[DFT-r2SCAN] 1H-CaAlSi [P-6m2]: Drude plasma frequency calculated with r2SCAN = 4.34 eV, line resistivity at 8 nm linewidth and 300 K (square cross-section, r2SCAN) = 51.5 μΩ cm, phonon contribution to the resistivity at 77 K (Ziman formula, r2SCAN meta-GGA) = 9.40 μΩ cm, temperature coefficient of resistivity (TCR) due to electron-phonon scattering at 300 K, calculated with r2SCAN = 0.352 % per K, Drude scattering time τ at 300 K = 5.5 fs, resistivity ratio of the least conductive to the most conductive direction at the r2SCAN level = 3.18
[DFT-r2SCAN] TiP-type ZrAs [P6₃/mmc]: Drude plasma frequency calculated with r2SCAN = 2.95 eV, line resistivity at 8 nm linewidth and 300 K (square cross-section, r2SCAN) = 55.4 μΩ cm, phonon contribution to the resistivity at 77 K (Ziman formula, r2SCAN meta-GGA) = 5.30 μΩ cm, temperature coefficient of resistivity (TCR) due to electron-phonon scattering at 300 K, calculated with r2SCAN = 0.37 % per K, τ_Drude (300 K, r2SCAN) = 15.2 fs, resistivity ratio of the least conductive to the most conductive direction at the r2SCAN level = 1.61
[DFT-r2SCAN] tetragonal As1 Ti1 Zr1 [I4/mmm]: Drude plasma frequency calculated with r2SCAN = 3.56 eV, line resistivity at 8 nm linewidth and 300 K (square cross-section, r2SCAN) = 31.8 μΩ cm, phonon contribution to the resistivity at 77 K (Ziman formula, r2SCAN meta-GGA) = 2.18 μΩ cm, temperature coefficient of resistivity (TCR) due to electron-phonon scattering at 300 K, calculated with r2SCAN = 0.39 % per K, τ_Drude (300 K, r2SCAN) = 19.1 fs, ratio of the resistivity along the least conductive direction to that along the most conductive = 3.88
[DFT-r2SCAN] SrRuP [P4/nmm]: Drude plasma frequency calculated with r2SCAN = 2.73 eV, line resistivity at 8 nm linewidth and 300 K (square cross-section, r2SCAN) = 50.4 μΩ cm, phonon contribution to the resistivity at 77 K (Ziman formula, r2SCAN meta-GGA) = 4.90 μΩ cm, temperature coefficient of resistivity (TCR) due to electron-phonon scattering at 300 K, calculated with r2SCAN = 0.38 % per K, τ_Drude (300 K, r2SCAN) = 19.5 fs, resistivity ratio of the least conductive to the most conductive direction at the r2SCAN level = 2.2
[DFT-r2SCAN] AcAg [Pm-3m]: Drude plasma frequency calculated with r2SCAN = 5.21 eV, line resistivity at 8 nm linewidth and 300 K (square cross-section, r2SCAN) = 28.1 μΩ cm, phonon contribution to the resistivity at 77 K (Ziman formula, r2SCAN meta-GGA) = 4.13 μΩ cm, temperature coefficient of resistivity (TCR) due to electron-phonon scattering at 300 K, calculated with r2SCAN = 0.338 % per K, Drude scattering time τ at 300 K = 10.2 fs, resistivity ratio of the least conductive to the most conductive direction at the r2SCAN level = 1
[DFT-r2SCAN] NiAs-type ScTe [P63/mmc]: Drude plasma frequency calculated with r2SCAN = 3.13 eV, line resistivity at 8 nm linewidth and 300 K (square cross-section, r2SCAN) = 38.4 μΩ cm, phonon contribution to the resistivity at 77 K (Ziman formula, r2SCAN meta-GGA) = 7.24 μΩ cm, temperature coefficient of resistivity (TCR) due to electron-phonon scattering at 300 K, calculated with r2SCAN = 0.36 % per K, τ_Drude (300 K, r2SCAN) = 11.4 fs, ratio of the resistivity along the least conductive direction to that along the most conductive = 2.17
[DFT-r2SCAN] RuSb [Pnma]: Drude plasma frequency calculated with r2SCAN = 3.84 eV, line resistivity at 8 nm linewidth and 300 K (square cross-section, r2SCAN) = 39.7 μΩ cm, phonon contribution to the resistivity at 77 K (Ziman formula, r2SCAN meta-GGA) = 10.32 μΩ cm, temperature coefficient of resistivity (TCR) due to electron-phonon scattering at 300 K, calculated with r2SCAN = 0.349 % per K, τ_Drude (300 K, r2SCAN) = 6.3 fs, ratio of the resistivity along the least conductive direction to that along the most conductive = 2.87
[DFT-r2SCAN] tetragonal Au1 Ba1 Sn3 [I4mm]: Drude plasma frequency calculated with r2SCAN = 4.48 eV, line resistivity at 8 nm linewidth and 300 K (square cross-section, r2SCAN) = 32.5 μΩ cm, phonon contribution to the resistivity at 77 K (Ziman formula, r2SCAN meta-GGA) = 4.30 μΩ cm, temperature coefficient of resistivity (TCR) due to electron-phonon scattering at 300 K, calculated with r2SCAN = 0.34 % per K, Drude scattering time τ at 300 K = 12.0 fs, resistivity ratio of the least conductive to the most conductive direction at the r2SCAN level = 5.55
[DFT-r2SCAN] orthorhombic B4 Nb1 Ti2 [Immm]: Drude plasma frequency calculated with r2SCAN = 4.08 eV, line resistivity at 8 nm linewidth and 300 K (square cross-section, r2SCAN) = 22.4 μΩ cm, phonon contribution to the resistivity at 77 K (Ziman formula, r2SCAN meta-GGA) = 0.54 μΩ cm, temperature coefficient of resistivity (TCR) due to electron-phonon scattering at 300 K, calculated with r2SCAN = 0.507 % per K, Drude scattering time τ at 300 K = 22.5 fs, resistivity ratio of the least conductive to the most conductive direction at the r2SCAN level = 1.53
[DFT-r2SCAN] trigonal Cu2 Li1 Sb2 Y1 [P3̄m1]: Drude plasma frequency calculated with r2SCAN = 2.17 eV, line resistivity at 8 nm linewidth and 300 K (square cross-section, r2SCAN) = 113.3 μΩ cm, phonon contribution to the resistivity at 77 K (Ziman formula, r2SCAN meta-GGA) = 8.73 μΩ cm, phonon-limited (1/ρ)(dρ/dT) at T = 300 K = 0.35 % per K, τ_Drude (300 K, r2SCAN) = 24.1 fs, resistivity ratio of the least conductive to the most conductive direction at the r2SCAN level = 1.12
[DFT-r2SCAN] orthorhombic N1 Ti3 Zn1 [Cmcm]: Drude plasma frequency calculated with r2SCAN = 3.25 eV, line resistivity at 8 nm linewidth and 300 K (square cross-section, r2SCAN) = 29.1 μΩ cm, phonon-limited electrical resistivity at 77 K from the Ziman formula = 4.48 μΩ cm, temperature coefficient of resistivity (TCR) due to electron-phonon scattering at 300 K, calculated with r2SCAN = 0.401 % per K, τ_Drude (300 K, r2SCAN) = 10.5 fs, resistivity ratio of the least conductive to the most conductive direction at the r2SCAN level = 5.92
[DFT-r2SCAN] trigonal Sb1 Te2 [P3̄m1]: Drude plasma frequency calculated with r2SCAN = 3.56 eV, line resistivity at 8 nm linewidth and 300 K (square cross-section, r2SCAN) = 77.7 μΩ cm, phonon contribution to the resistivity at 77 K (Ziman formula, r2SCAN meta-GGA) = 14.88 μΩ cm, temperature coefficient of resistivity (TCR) due to electron-phonon scattering at 300 K, calculated with r2SCAN = 0.34 % per K, τ_Drude (300 K, r2SCAN) = 5.9 fs, ratio of the resistivity along the least conductive direction to that along the most conductive = 2.01